At the PBEsol+SOC level, AgLuSn [P-62m] shows a phonon energy below which half of the resistivity at 77 K lies of 9.4 meV.
According to DFT (r2SCAN), AsNdPd [P63/mmc] has a phonon energy below which half of the resistivity at 77 K lies of 11 meV.
At the PBEsol+SOC level, InPtSc [P-62m] shows a phonon energy below which half of the resistivity at 77 K lies of 5.7 meV.
According to DFT (r2SCAN), TbNiGe2 [Cmcm] has a phonon energy below which half of the resistivity at 77 K lies of 12 meV.
At the DFT (r2SCAN) level, GeN3Ti4 [P63/mmc] shows a phonon energy below which half of the resistivity at 77 K lies of 21 meV.
According to PBEsol+SOC, Ir2MgRh [Imm2] has a phonon energy below which half of the resistivity at 77 K lies of 16 meV.
At the DFT (r2SCAN) level, Al2GaV [I4/mmm] shows a phonon energy below which half of the resistivity at 77 K lies of 24 meV.
At the DFT (r2SCAN) level, A15 GaMo3 shows a phonon energy below which half of the resistivity at 77 K lies of 22 meV.
According to PBEsol+SOC, Rh2TaZn [I4/mmm] has a phonon energy below which half of the resistivity at 77 K lies of 12 meV.
At the DFT (r2SCAN) level, GaNd3 [Pm-3m] shows a phonon energy below which half of the resistivity at 77 K lies of 6.4 meV.
According to DFT (r2SCAN), IrLaP [I41md] has a phonon energy below which half of the resistivity at 77 K lies of 9.9 meV.
At the DFT (r2SCAN) level, C40 TiSi2 [P6222] shows a phonon energy below which half of the resistivity at 77 K lies of 27 meV.
At the DFT (r2SCAN) level, Sb2YbZn2 [P-3m1] shows a phonon energy below which half of the resistivity at 77 K lies of 5.2 meV.
At the DFT (r2SCAN) level, AlNiY [P-62m] shows a phonon energy below which half of the resistivity at 77 K lies of 13 meV.
At the DFT (r2SCAN) level, ZrAgSn2 [P4/nmm] shows a phonon energy below which half of the resistivity at 77 K lies of 13 meV.
According to DFT (r2SCAN), AsCuHfSi [P4/nmm] has a phonon energy below which half of the resistivity at 77 K lies of 15 meV.
According to DFT (r2SCAN), Ga5PtSc3 [P-62m] has a phonon energy below which half of the resistivity at 77 K lies of 17 meV.
At the DFT (r2SCAN) level, LaRhSi [P213] shows a phonon energy below which half of the resistivity at 77 K lies of 9.1 meV.
At the DFT (PBEsol) level, Ca2Ni7P4 [Pmn21] shows a phonon energy below which half of the resistivity at 77 K lies of 17 meV.
At the DFT (r2SCAN) level, As2CaPd2 [I4/mmm] shows a phonon energy below which half of the resistivity at 77 K lies of 6.7 meV.
According to PBEsol+SOC, B2NiW2 [Immm] has a phonon energy below which half of the resistivity at 77 K lies of 19 meV.
At the DFT (r2SCAN) level, Sr2Mg3Pd2 [C2/m] shows a phonon energy below which half of the resistivity at 77 K lies of 9.3 meV.
According to DFT (r2SCAN), YPtAs [P63/mmc] has a phonon energy below which half of the resistivity at 77 K lies of 9.0 meV.
According to DFT (r2SCAN), Ca2CuIr2 [Immm] has a phonon energy below which half of the resistivity at 77 K lies of 12 meV.